Crystal & System & Functional & Remark & Cu 2p3/2 core-level binding energy relative to E_F (calibrated against one experimental peak) [eV] & Cu 2p3/2 core-level shift with respect to the substrate line [eV] \\
\hline
bare Cu(111) slab & surface Cu atom (bonded to H and 9 Cu; level with the adsorbate-free surface's top heavy atom; one of 2 alike) beside the adsorbed product of the step NH2* → NH* + H* (earlier: NH2 is adsorbed alone), coverage 1.14 × 10¹⁴ cm⁻² & RPBE ΔSCF on r2SCAN+rVV10 geometries & the product may have lower forms & 932.72 & -0.09 \\